DFT results

trigonal ordered In0.5Ga0.5Se (P-3m1) by PBE+D3(BJ) → bulk modulus B0 28 GPa
orthorhombic Pt2GaSb (Pmn2_1) by DFT-PBE (remark: doubtful: it includes the strain energy of another functional's geometry) → enthalpy of formation -0.49 eV atom⁻¹